| formula | system | theory | remark | transition level above valence band of orthorhombic Hf0.5Zr0.5O2 (+6/+5) [eV] |
|---|---|---|---|---|
| O vacancy with 2 N in place of 2 O beside it near the interface of orthorhombic Hf0.5Zr0.5O2(100) on amorphous SiO2 | 0.7 Å into the orthorhombic Hf0.5Zr0.5O2 from interface 1 | hybrid DFT (HSE06) | one site in one model; a metastable level; involves a charge at which two N have bonded as N2 or its anion; includes a wider rearrangement of the stack; its depth differs with its charge; this method missed its lab check | 1.79 |